Calculated properties

- MgY2S4 (Cmc21, orthorhombic), neutral S self-interstitial, 42-atom cell: DFT-HSE06 calculated largest gap near E_F 2.329 eV, calculated E_LUMO − E_HOMO 2.329 eV [experimental value: undoped MgY2S4 (phase not stated): band gap = 2.38 eV (monoclinic)]
- Y2Ir3Rh (R-3m), Au substituting for Rh, 1 in 4: SG4 electronic density of states near the Fermi level (within about 0.4 eV) 0.727 states/eV per atom
- TaFeB (P-62m, hexagonal): PET-OMat-S (machine-learned potential) mean atomic volume 11.0 Å3/atom
- ordered Hf0.5Zr0.375Ti0.125 (Pmn21, orthorhombic), Y at the Zr position (site 1 of 2), 1 in 12: DFT-HSE06 ΔE_sub 0.47 eV
- HInO2 (P213, cubic), neutral H-site vacancy, 64-atom cell, from the pure elements: DFT-HSE06 E_f 2.84 eV
- Pd5Cu4(101) surface (I4/mmm, tetragonal), 10.1 Å film: DFT-HSE06 vacuum work function 4.83 eV
- V5P3 (P63/mcm), neutral V interstitial, 32-atom cell, P-rich: PET-OMat-S (machine-learned potential) E_f 3.53 eV
- Cd2HgS2Se (I-4m2, tetragonal), neutral Se on the S site, 30-atom cell: DFT-r2SCAN average outward movement of the atoms coordinating the defect site 0.087 angstrom, greatest distance moved by any host atom 0.100 angstrom